DFT results

HISS run on ZrMnIrGe (F-43m) finished: bulk modulus K = 220 GPa
PBEsol run on LiMnBi (P4/nmm), with the lattice vectors of LiMnSb (remark: doubtful) finished: magnetocrystalline anisotropy per atom (positive favours an easy axis over an easy plane) = 0.227 meV/atom, magnetocrystalline anisotropy energy per unit volume (positive values favor an easy axis) = 1.746 MJ/m³
rev-vdW-DF2 run on SbAs7O12 (P1) finished: average volume per atom = 15.2 Å³ per atom
r²SCAN run on Sr2Ca2Sb2S (I4/mmm), +4.5% [001]/[110] shear strain finished: directionally averaged hole effective mass (harmonic mean) = 0.382 m_0, elastic strain energy = 4.162 meV/atom, tangential stress = 0.892 GPa
PBEsol+DMFT run on Ni2Co3 (I4/mmm) finished: calculated Eg = 0.00 eV
PBEsol run on Fe3PtPd2Ni2 (Amm2), (010) biaxial strain, ε = +1% finished: magnetization M = 1.35 μB per atom
r²SCAN run on Ti3Ag3Ir2 (R-3m) finished: near-Fermi-level density of states (DOS, window half-width ≈ 0.2 eV) = 0.892 states/eV per atom
LAK run on LaCuO3 (R-3c), under uniaxial strain of +2% in the [11-20] direction finished: near-Fermi-level density of states (DOS, window half-width ≈ 0.2 eV) = 0.245 states/eV per atom
DD-RSH-CAM run on C6H18Cr2N12 (R-3), 2 GPa finished: magnetization M = 0.16 μB per atom
EV93 run on TiNbO4 (I-4m2) (remark: doubtful: the cells may be in different spin or electronic states, so their differences needn't come from the stated change) finished: near-Fermi-level density of states (DOS, window half-width ≈ 0.2 eV) = 0.530 states/eV per atom
rVV10 run on C7H9NO2Se (P1), under uniaxial strain of +2.4% in the [001] direction finished: calculated lowest direct bandgap = 3.937 eV
WC run on InGaP2 (P3m1), (0001) biaxial strain, ε = +3% finished: calculated Eg = 0.17 eV [observed: unstrained Ga0.5In0.5P (alloy, F-43m): band gap 1.9 eV (298 K, direct, disordered, lattice-matched to GaAs, spectroscopic ellipsometry)]
r²SCAN run on TaRu2Al5 (I4/mmm) finished: C33 = 216.3 GPa, C44 = 100.3 GPa, Poisson's ratio from the Hill-averaged bulk and shear moduli = 0.250, aggregate compressional wave velocity VP = 6.194 km s⁻¹, shear sound speed (polycrystalline) = 3.577 km s⁻¹, elastic-constant Debye temperature TD = 481.4 K
PBEsol run on CuAl2O4 (P-42m) finished: C13 = 87.78 GPa, C33 = 143.5 GPa, C44 = 35.82 GPa, largest atomic spin magnetic moment = 0.589 μB, Poisson's ratio from the Hill-averaged bulk and shear moduli = 0.392
r²SCAN run on Li10SiP2Se12 (P42mc), under uniaxial strain of -1% in the [100] direction finished: electron band mass = 0.48 m_0
r²SCAN run on MgCd2HgTe4 (P3m1), P3m1 order with 40% unlike pairs finished: E_rel (reference: P3m1 ordering, 20% unlike pairs) = -1.126 meV/atom
PBEsol run on LaIr2Ga2 (P4/nmm) finished: near-Fermi-level density of states (DOS, window half-width ≈ 0.2 eV) = 0.461 states/eV per atom, GH = 40.64 GPa, Young's modulus (Voigt–Reuss–Hill average) = 111.7 GPa, C11 = 208.4 GPa, C12 = 100.7 GPa, C13 = 125.8 GPa
HSE06+D3 run on Mo3S4Se2 (Cm), (001) biaxial strain, ε = +3% finished: lattice parameter a = 16.12 Å, lattice parameter b = 3.274 Å, c = 7.180 Å, density = 5.566 g/cm3, nearest-neighbor distance averaged over all atoms = 2.400 Å, shortest Mo–neighbor distance in the first coordination shell = 2.364 Å
r²SCAN run on SrCaAg2O4 (C2/m) finished: electron band mass = 0.38 m_0
SCAN run on Cu4Al2InBS8 (C2), +0.5% biaxial strain in the (001) plane finished: electron band mass = 0.24 m_0
SevenNet-0 (machine-learned potential) run on FeCo2Ni (I-4m2), (001) biaxial strain, ε∥ = +1.6%, ε⊥ = 0 finished: elastic strain energy = 6.026 meV/atom, mean biaxial stress (tension positive) = 5.465 GPa
r²SCAN run on Co4PtNi (P-6m2) finished: magnetization M = 1.40 μB per atom
GW (G0W0@r²SCAN) run on PF3 (Ama2), 4 GPa finished: calculated lowest direct bandgap = 10.00 eV
PET-MAD-S 1.6 (machine-learned potential) run on Ca3Lu3As2PS3 (Cm) finished: heat of formation = -2.03 eV per atom